Computed values

TiPdPb (F-43m) by PBEsol (remark: without LO-TO splitting) → highest-frequency Γ mode without LO–TO splitting 203 cm⁻¹
Zr4Fe4AlGa (C2/m) by WC → ΔH_f -0.3 eV atom⁻¹
V3Ag2 (I4/mmm) by rev-vdW-DF2 → DOS within ~0.2 eV of E_F 0.780 states/eV per atom
Mg4STe3 (R3m) by HSEsol → average volume per atom 30 Å^3/atom
A15 Nb3Rh, +2% biaxial strain in the (111) plane by r2SCAN → theoretical E_g 0.0 eV [experimental value: unstrained Nb3Rh (A15, Pm-3n): band gap = 0 eV (a metal, no gap)]
Zr3CuAl3Si2 (P-62m) by HSE06 → theoretical E_g 0.0 eV
LaPdAs (F-43m) by r2SCAN → frequency of the lowest Γ-point optical mode (negative values denote imaginary frequencies) 98.95 cm⁻¹
WNi4Al3 (I4/mmm) by HSE06 (remark: without LO-TO splitting) → highest-frequency Γ mode without LO–TO splitting 375 cm⁻¹
Ba2O5I (C2) by r2SCAN+D3(BJ)-ATM → ΔH_f -1.8 eV atom⁻¹
4H-SiC (P6_3mc), +1.5% shear strain between [0001] and [1-100] by PET-OMat-S (machine-learned potential) → strain energy per atom 1.136 meV/atom, shearing stress 2.331 GPa
Ba2Rh2Si3Ge3 (C2), -2.25% uniaxial strain along [001] by PBEsol → DOS within ~0.2 eV of E_F 0.416 states/eV per atom, strain energy per atom 4.062 meV/atom, uniaxial stress σ (positive in tension) -2.885 GPa
Ca4As2ClI (R-3m) by HSE06 → bulk modulus 33 GPa